DFT results

According to r2SCAN+rVV10, the BiBrTe/ZrNBr vdW heterojunction has an Eb of 11.95 meV Å⁻², an interlayer spacing of 3.666 Å and an interface dipole of 0.052 eV.